Within rev-vdW-DF2, a Bi(Sn) center (site 2 of 2) in PbSn2O3 (space group #129) (1 in 8) is found to have an a-axis lattice constant of 3.896 Å, a c-axis lattice parameter of 14.48 Å, an average bond length at the dopant site (4 nearest neighbors) of 2.284 Å and a change in cell volume per atom of -2.887 %.

A (010) film of K2Au2GeSe4 (about 10 Å thick (on the ordered crystal's own axes), with Te for the outermost Se) was studied in DFT (PBE), where its ionization potential equals 5.0 eV.

A V(Cd)× center (next to 2 Se and 2 Te) in Cd8SSeTe6 (space group #25) (32-atom cell) was studied in DFT (PBE) (remark: doubtful: the moment doesn't fit the electron count, so bands are partly filled on this k-mesh), where its calculated widest DOS gap near the Fermi level EF equals 0.474 eV and its calculated highest occupied to lowest unoccupied eigenvalue gap equals 0.000 eV.

MoP (space group #194) was studied in DFT-LDA, where its electronic density of states near the Fermi level (within about 0.4 eV) equals 0.413 states/eV per atom.

Pb2ZrNbO6 (space group #225) was studied in DFT-LDA (remark: doubtful: it includes the strain energy of another functional's geometry), where its excess enthalpy over a mechanical mixture of Pm-3m PbNbO3 and Pm-3m PbZrO3 equals 9.141 meV atom⁻¹.

Within SevenNet-l3i5 (machine-learned potential), a F(S) center in Hf2N2S (space group #194) (1 in 6) is found to have a substitution energy of -1.4 eV.

Nb5W3Se8S8 (space group #1) was studied in PBE+D3(BJ), where its calculated band gap equals 0.0 eV.

Within SevenNet-l3i5+D3(BJ) (machine-learned potential), a Se(S)× center in Zr3S2Se4 (space group #164) (36-atom cell, from the pure elements) is found to have a ΔEf of 0.5 eV.

A (100)-oriented surface of Fe2Ni3 (space group #12) (10.6 Å film) was studied in DFT-LDA, where its specific surface energy equals 3.0 J m⁻².

cubic perovskite SrHfO3 was studied in DFT (PBEsol), where its mean clamped-ion dielectric constant equals 4.430, its static refractive index n(0) averaged over directions equals 2.105 and its signed birefringence (nε − nω) equals 0.000.

Within DFT (PBEsol), a Cd(In) center in InSe (space group #58) (1 in 16) is found to have an a-axis lattice constant of 4.359 Å, a lattice parameter b of 11.19 Å, a c-axis lattice parameter of 4.095 Å, an average bond length at the dopant site (4 nearest neighbors) of 2.734 Å and a change in cell volume per atom of -2.101 %.

Within PET-OMat-S (machine-learned potential), HfSnS4 (space group #12) (remark: doubtful: it includes the strain energy of another functional's geometry) is found to have a formation enthalpy of -0.9 eV/atom.